Formula, Theory, Valence offset (film less substrate) [eV], Conduction offset (film less substrate) [eV]
α-BaCu2S2(101)/cubic Si(111) heterointerface, r2SCAN+rVV10 with HSE06 band edges, -0.690, 0.226
"Pm-3m BaZrO3(100) on I-42d CdSnAs2(110), fit 4", r2SCAN+rVV10 with HSE06 band edges, -1.94, 2.54
"antifluorite Na2Te(110)/cubic Ge(111) heterointerface, fit 3", r2SCAN+rVV10 with HSE06 band edges, -1.85, 0.200
Cmc21 Bi2GeO5(110) on Cmcm InI(111), r2SCAN+rVV10 with HSE06 band edges, -2.30, -0.185
"rock-salt NaH(100)/cubic InSb(100) heterointerface, fit 2", r2SCAN+rVV10 with HSE06 band edges, -2.14, 2.66
"cubic antiperovskite Ca3PN(110)/cubic BaSnO3(110) heterointerface, fit 2", r2SCAN+rVV10 with HSE06 band edges, 2.81, 1.85
tetragonal CsAgO(101)/cubic CsHgF3(110) heterointerface, r2SCAN+rVV10 with HSE06 band edges, 1.42, 1.82
tetragonal ZrO2(101)/hexagonal K3Sb(10-10) heterointerface, r2SCAN+rVV10 with HSE06 band edges, -4.02, 0.800
zinc-blende ZnTe(110)/cubic Cs2PbCl6(110) heterointerface, r2SCAN+rVV10 with HSE06 band edges, 1.93, 1.54
cubic SiC2N4(110)/monoclinic Cu2GeSe3(010) heterointerface, r2SCAN+rVV10 with HSE06 band edges, -2.29, 2.79
"Fm-3m Li3Sb(111) on F-43m GaAs(111)B, fit 2", r2SCAN+rVV10 with HSE06 band edges, 0.460, 0.183
R-3c AlF3(01-12) on P2/c ScTaO4(010), r2SCAN+rVV10 with HSE06 band edges, -2.92, 2.04